Simulation summary

We ran DFT (r2SCAN) on Cr2RhC (R3m) and found that its average Bader charge of Cr is 1.07 e, its average Bader charge of Rh is -0.64 e and its average Bader charge of C is -1.50 e.
We ran DFT (r2SCAN) on Tl2AgIn3F12 (R-3m) and found that its hole effective mass in the ab plane is 27 m₀ and its c-axis hole mass mh,c is 26 m₀.
We ran r2SCAN+rVV10 on AgPSe3F6 (C2/m) and found that its electron effective mass along the b axis is 1.6 m₀, its electron effective mass along a direction 12° from [101] is 1.8 m₀ and its electron effective mass along a direction 19° from [10−1] is 4.7 m₀.
When Sr2Pd6InSb (C2/m) is calculated with DFT (r2SCAN), the CIE 1976 lightness is 78, the CIELAB a* is 0.00, the b* value is 0.00 and the colour coordinate C* (CIELAB) is 1.